Calculated properties

monoclinic ZrO2 [P21/c], Hf-O pair (Hf_{Zr}–O_{i}), charge -1, spin 1/2, about C1 symmetry, nucleus: Zr with 8 O at 2.07 to 2.36 Å, 2.21 Å from the atom with the most spin / PBEsol on HSE06 geometries (remark: this charge is never the stable one; the isotropic part lacks core polarization) / axial ⁹¹Zr hyperfine coupling b (A∥ = a + 2b): 0.32 MHz
ordered Hf0.5Zr0.5O2 [Pc], F-F pair (FO–FO), polar orthorhombic phase, Hf and Zr in alternate (001) planes, charge +1, spin 1/2, on the O site with 1 Hf and 2 Zr at a mean 2.11 Å and the O site with 2 Hf and 1 Zr at a mean 2.11 Å, about C1 symmetry, nucleus: Zr with 7 O at 2.06 to 2.26 Å, 3.42 Å from the atom with the most spin / hybrid DFT (HSE06) (remark: hardly checked against measurements for such a metal; this charge is never the stable one; the orbital term is left out, and may be large; the isotropic part lacks core polarization) / axial ⁹¹Zr hyperfine coupling b (A∥ = a + 2b): 1.13 MHz